Calculated properties

Calculations on CO(ads) → C(ads) + O(ads) on Mo(110) with harmonic transition-state theory on RPBE//rev-vdW-DF2 yield a log10 of the forward rate coefficient in s⁻¹ at 200 °C of 1.8, a log10 of the forward rate coefficient in s⁻¹ at 300 °C of 3.6, a log10 of the forward rate coefficient in s⁻¹ at 400 °C of 4.9, a log10 k$_{b}$ (s⁻¹ per site, unit coverages) at 300 °C of -7.8 and a base-10 logarithm of the reactive sticking coefficient at 300 °C of -0.2.
With harmonic transition-state theory on r2SCAN+rVV10//rev-vdW-DF2, we obtain for the reaction NbI5* + SiI3* → NbI4* + SiI4* on Si-terminated NbSi2(10-12) (remark: the same calculation in rev-vdW-DF2 missed its lab check on barriers; close to its periodic image, so may depend on the cell's size; further bonds break past the saddle) a log10 of the site-normalized forward rate constant in s⁻¹ at unit coverages, 200 °C of 6.8, a log10 of the site-normalized forward rate constant in s⁻¹ at unit coverages, 300 °C of 7.9 and a log10 of the site-normalized forward rate constant in s⁻¹ at unit coverages, 400 °C of 8.6.
With harmonic transition-state theory on r2SCAN+rVV10//rev-vdW-DF2, we obtain for the reaction SiH3N(CH3)2* → SiH2N(CH3)2* + H* on Si-terminated HfSi(210) (axes b < c < a) (remark: the same calculation in rev-vdW-DF2 missed its lab check on barriers) a log10 of the forward rate coefficient in s⁻¹ at 200 °C of 12.4, a log10 of the forward rate coefficient in s⁻¹ at 300 °C of 12.6, a log10 of the forward rate coefficient in s⁻¹ at 400 °C of 12.7, a log10 k$_{b}$ (s⁻¹ per site, unit coverages) at 300 °C of 9.9 and a base-10 logarithm of the reactive sticking coefficient at 300 °C of 0.0.
Calculations on Al(C$_{2}$H$_{5}$)I(ads) → Al(C$_{2}$H$_{5}$)(ads) + I(ads) on Al-terminated γ-TiAl(110) with harmonic transition-state theory on RPBE//rev-vdW-DF2 yield a log10 of the forward rate coefficient in s⁻¹ at 200 °C of 11.9, a log10 of the forward rate coefficient in s⁻¹ at 300 °C of 12.0, a log10 of the forward rate coefficient in s⁻¹ at 400 °C of 12.1 and a log10 k$_{b}$ (s⁻¹ per site, unit coverages) at 300 °C of 11.4.
With harmonic transition-state theory on r2SCAN+rVV10//rev-vdW-DF2, we obtain for the decomposition of adsorbed SiCl$_{2}$I$_{2}$ to adsorbed SiCl$_{2}$I and adsorbed I on the silicon-terminated (10-11) face of hexagonal MoSi$_{2}$ (remark: the same calculation in rev-vdW-DF2 missed its lab check on barriers; the surface itself rearranges) a log10 of the forward rate coefficient in s⁻¹ at 200 °C of 7.4, a log10 of the forward rate coefficient in s⁻¹ at 300 °C of 8.3, a log10 of the forward rate coefficient in s⁻¹ at 400 °C of 8.9, a log10 k$_{b}$ (s⁻¹ per site, unit coverages) at 300 °C of -5.3 and a base-10 logarithm of the reactive sticking coefficient at 300 °C of -3.7.
Calculations on CH$_{3}$CHCHC* dissociation to CH$_{2}$CHCHC* + H* at the (211) surface of rhodium with harmonic transition-state theory on RPBE//rev-vdW-DF2 yield a log10 of the forward rate coefficient in s⁻¹ at 200 °C of 8.0, a log10 of the forward rate coefficient in s⁻¹ at 300 °C of 8.7, a log10 of the forward rate coefficient in s⁻¹ at 400 °C of 9.2 and a log10 k$_{b}$ (s⁻¹ per site, unit coverages) at 300 °C of 6.9.
Calculations on the reaction AlH3(N(CH3)3)* → AlH2(N(CH3)3)* + H* on Al/Sc-terminated Al3Sc(111) precovered with 16.4 Al per nm² (1.16 nm² cell) with harmonic transition-state theory on rev-vdW-DF2 (remark: this method missed its lab check on clean surfaces' barriers; the surface itself rearranges; the barrier may be too high, as the path starts above the reactants' lowest state; may be too fast, as any rise to the separated fragments isn't counted) yield a log10 of the forward rate coefficient in s⁻¹ at 200 °C of 7.4, a log10 of the forward rate coefficient in s⁻¹ at 300 °C of 8.4 and a log10 of the forward rate coefficient in s⁻¹ at 400 °C of 9.0.
Calculations on surface decomposition of H$_{2}$O* to OH* + H* on the Si termination of NiSi$_{2}$(111) with harmonic transition-state theory on optB88-vdW//rev-vdW-DF2 (remark: the same calculation in rev-vdW-DF2 missed its lab check on barriers) yield a log10 of the forward rate coefficient in s⁻¹ at 200 °C of 8.4, a log10 of the forward rate coefficient in s⁻¹ at 300 °C of 9.0, a log10 of the forward rate coefficient in s⁻¹ at 400 °C of 9.5, a log10 k$_{b}$ (s⁻¹ per site, unit coverages) at 300 °C of -2.4 and a base-10 logarithm of the reactive sticking coefficient at 300 °C of -4.1.
With harmonic transition-state theory on rev-vdW-DF2, we obtain for scission of surface-bound CHCHCCCHC into surface-bound CHCHC and CCHC on Ir(211) (remark: this method missed its lab check on barriers) a log10 of the forward rate coefficient in s⁻¹ at 200 °C of -1.0, a log10 of the forward rate coefficient in s⁻¹ at 300 °C of 1.5, a log10 of the forward rate coefficient in s⁻¹ at 400 °C of 3.2 and a log10 k$_{b}$ (s⁻¹ per site, unit coverages) at 300 °C of -2.6.
With harmonic transition-state theory on optB88-vdW//rev-vdW-DF2, we obtain for the reaction Ir(Me-amd)(CO)2* + H* → Ir(CO)2* + HMe-amd* on Al/Ir-terminated IrAl(110) (HMe-amd: N,N'-dimethylacetamidine, Me-amd: N,N'-dimethylacetamidinate) (remark: the same calculation in rev-vdW-DF2 missed its lab check on barriers; the saddle is only one stage's, and another may be higher; DFT didn't follow the whole path) a log10 of the site-normalized forward rate constant in s⁻¹ at unit coverages, 200 °C of 1.9, a log10 of the site-normalized forward rate constant in s⁻¹ at unit coverages, 300 °C of 3.8, a log10 of the site-normalized forward rate constant in s⁻¹ at unit coverages, 400 °C of 5.1 and a log10 k$_{b}$ (s⁻¹ per site, unit coverages) at 300 °C of 5.9.
With harmonic transition-state theory on r2SCAN+rVV10//rev-vdW-DF2, we obtain for decomposition of surface-bound CH$_{2}$N to CH$_{2}$* and N* on Ru/Si-terminated CsCl-type RuSi (110) (remark: the same calculation in rev-vdW-DF2 missed its lab check on barriers) a log10 of the forward rate coefficient in s⁻¹ at 200 °C of -9.8, a log10 of the forward rate coefficient in s⁻¹ at 300 °C of -5.8, a log10 of the forward rate coefficient in s⁻¹ at 400 °C of -3.0 and a log10 k$_{b}$ (s⁻¹ per site, unit coverages) at 300 °C of 1.6.
Calculations on SiH$_{2}$* dissociation to SiH* + H* at the (10-15) surface of ruthenium with harmonic transition-state theory on RPBE//rev-vdW-DF2 yield a log10 of the forward rate coefficient in s⁻¹ at 200 °C of 13.0, a log10 of the forward rate coefficient in s⁻¹ at 300 °C of 13.1, a log10 of the forward rate coefficient in s⁻¹ at 400 °C of 13.1 and a log10 k$_{b}$ (s⁻¹ per site, unit coverages) at 300 °C of 4.6.
Calculations on the elementary step CHCHC* → CHC* + CH* on TiN(100) with mixed N/Ti termination with harmonic transition-state theory on RPBE//rev-vdW-DF2 yield a log10 of the forward rate coefficient in s⁻¹ at 200 °C of -6.5, a log10 of the forward rate coefficient in s⁻¹ at 300 °C of -3.1, a log10 of the forward rate coefficient in s⁻¹ at 400 °C of -0.8 and a log10 k$_{b}$ (s⁻¹ per site, unit coverages) at 300 °C of 3.9.
Calculations on the reaction CH3N* → CH3* + N* on Si-terminated CoSi2(111) with harmonic transition-state theory on optB88-vdW//rev-vdW-DF2 (remark: the same calculation in rev-vdW-DF2 missed its lab check on barriers; the surface itself rearranges) yield a log10 of the forward rate coefficient in s⁻¹ at 200 °C of -10.3, a log10 of the forward rate coefficient in s⁻¹ at 300 °C of -6.3 and a log10 of the forward rate coefficient in s⁻¹ at 400 °C of -3.4.
With harmonic transition-state theory on optB88-vdW//rev-vdW-DF2, we obtain for the reaction chain-C6* → 2 CCC* on Si-terminated PtSi(011) (axes b < a < c) (chain-C6: a chain of bare carbon atoms) (remark: the same calculation in rev-vdW-DF2 missed its lab check on barriers) a log10 of the forward rate coefficient in s⁻¹ at 200 °C of -8.3, a log10 of the forward rate coefficient in s⁻¹ at 300 °C of -4.8 and a log10 of the forward rate coefficient in s⁻¹ at 400 °C of -2.4.
Calculations on the reaction Ta(C2H5)(CH3)3Cl* → Ta(C2H4)(CH3)3Cl* + H* on Al-terminated Al3Ta(110) with harmonic transition-state theory on r2SCAN+rVV10//rev-vdW-DF2 (remark: the same calculation in rev-vdW-DF2 missed its lab check on barriers; the barrier may be far too high, as the path may not begin at the reactant's lowest pose; further bonds break past the saddle) yield a log10 of the forward rate coefficient in s⁻¹ at 200 °C of 4.1, a log10 of the forward rate coefficient in s⁻¹ at 300 °C of 5.6, a log10 of the forward rate coefficient in s⁻¹ at 400 °C of 6.7 and a log10 k$_{b}$ (s⁻¹ per site, unit coverages) at 300 °C of 8.0.
Calculations on the reaction SiBrCl2* → SiBrCl* + Cl* on Si-terminated C54-TiSi2(111) with harmonic transition-state theory on optB88-vdW//rev-vdW-DF2 (remark: the same calculation in rev-vdW-DF2 missed its lab check on barriers) yield a log10 of the forward rate coefficient in s⁻¹ at 200 °C of 10.5, a log10 of the forward rate coefficient in s⁻¹ at 300 °C of 10.9, a log10 of the forward rate coefficient in s⁻¹ at 400 °C of 11.1 and a log10 k$_{b}$ (s⁻¹ per site, unit coverages) at 300 °C of 11.7.
With harmonic transition-state theory on rev-vdW-DF2, we obtain for the reaction Al(N(CH3)2)2(EtCp)* → Al(N(CH3)2)(EtCp)* + N(CH3)2* on Al/Ni-terminated NiAl(110) (remark: this method missed its lab check on barriers) a log10 of the forward rate coefficient in s⁻¹ at 200 °C of 6.9, a log10 of the forward rate coefficient in s⁻¹ at 300 °C of 8.1, a log10 of the forward rate coefficient in s⁻¹ at 400 °C of 8.9, a log10 k$_{b}$ (s⁻¹ per site, unit coverages) at 300 °C of 7.4 and a base-10 logarithm of the reactive sticking coefficient at 300 °C of 0.0.
Calculations on the reaction SiCl* + H* → HCl* + Si* on Si-terminated TaSi$_{2}$(10-12) with harmonic transition-state theory on optB88-vdW//rev-vdW-DF2 (remark: the same calculation in rev-vdW-DF2 missed its lab check on barriers) yield a log10 of the site-normalized forward rate constant in s⁻¹ at unit coverages, 200 °C of -5.7, a log10 of the site-normalized forward rate constant in s⁻¹ at unit coverages, 300 °C of -2.4, a log10 of the site-normalized forward rate constant in s⁻¹ at unit coverages, 400 °C of -0.1 and a log10 k$_{b}$ (s⁻¹ per site, unit coverages) at 300 °C of 7.3.
With harmonic transition-state theory on rev-vdW-DF2, we obtain for the ALD surface step NH$_{3}$* + F* → NH$_{2}$* + HF* on the Ni-terminated δ-Ni$_{2}$Si(100) slab (b < a < c convention) (remark: this method missed its lab check on barriers) a log10 of the site-normalized forward rate constant in s⁻¹ at unit coverages, 200 °C of 1.2, a log10 of the site-normalized forward rate constant in s⁻¹ at unit coverages, 300 °C of 3.2, a log10 of the site-normalized forward rate constant in s⁻¹ at unit coverages, 400 °C of 4.7 and a log10 k$_{b}$ (s⁻¹ per site, unit coverages) at 300 °C of 11.4.
With harmonic transition-state theory on RPBE//rev-vdW-DF2, we obtain for cyclo[CCH$_{2}$CHCHCHCHCHCH]* → cyclo[CCHCHCHCHCHCHCH]* + H* on θ-CuAl$_{2}$(001) with Al termination a log10 of the forward rate coefficient in s⁻¹ at 200 °C of 4.3, a log10 of the forward rate coefficient in s⁻¹ at 300 °C of 6.0, a log10 of the forward rate coefficient in s⁻¹ at 400 °C of 7.2 and a log10 k$_{b}$ (s⁻¹ per site, unit coverages) at 300 °C of 6.2.
With harmonic transition-state theory on RPBE//rev-vdW-DF2, we obtain for *CH$_{2}$NH decomposition to *CH$_{2}$ + *NH over the Si-terminated (021) facet of ZrSi$_{2}$ (lattice constants c < a < b) a log10 of the forward rate coefficient in s⁻¹ at 200 °C of 4.0, a log10 of the forward rate coefficient in s⁻¹ at 300 °C of 5.7, a log10 of the forward rate coefficient in s⁻¹ at 400 °C of 6.9, a log10 k$_{b}$ (s⁻¹ per site, unit coverages) at 300 °C of -3.4 and a base-10 logarithm of the reactive sticking coefficient at 300 °C of -2.6.
With harmonic transition-state theory on rev-vdW-DF2, we obtain for the reaction SiI2CH3* → SiICH3* + I* on Si-terminated Mo3Si(110) (remark: this method missed its lab check on barriers) a log10 of the forward rate coefficient in s⁻¹ at 200 °C of 11.0, a log10 of the forward rate coefficient in s⁻¹ at 300 °C of 11.4, a log10 of the forward rate coefficient in s⁻¹ at 400 °C of 11.6 and a log10 k$_{b}$ (s⁻¹ per site, unit coverages) at 300 °C of 11.2.
Calculations on surface decomposition of AlH(CH$_{3}$)$_{2}$Cl* to Al(CH$_{3}$)$_{2}$Cl* + H* on the Al termination of RuAl(100) with harmonic transition-state theory on RPBE//rev-vdW-DF2 yield a log10 of the forward rate coefficient in s⁻¹ at 200 °C of 7.2, a log10 of the forward rate coefficient in s⁻¹ at 300 °C of 8.2, a log10 of the forward rate coefficient in s⁻¹ at 400 °C of 9.0 and a log10 k$_{b}$ (s⁻¹ per site, unit coverages) at 300 °C of 9.8.